h-MgO by r²SCAN -> density 3.04 g/cm³, energy above competing phases 62 meV/atom, cohesive energy 5.19 eV/atom [measured: MgO (Fm-3m): density 3.584 g/cm³ (X-ray diffraction); MgO (cubic, Fm-3m): cohesive energy 5.17 eV per atom (atomization enthalpy at 298 K, thermochemical cycle)]